DFT results

GaNa3I4 (I4/mmm) by r2SCAN => calculated smallest direct gap 2.373 eV
hexagonal Sb2Te (P-3m1) by N12 => density of states within about 0.4 eV of the Fermi level 0.152 states/eV per atom
Ga4Se3S2 (C2/m) by r2SCAN => density 5.278 g/cm³, mean distance to the nearest neighbour 2.510 Å, lattice constant a 12.53 Å, lattice constant b 3.690 Å, lattice constant c 9.173 Å, β of the conventional cell 120.6 °
GaCuIrV, (110) slab, film thickness ~10 Å by r2SCAN => net magnetic moment 0.20 μB per atom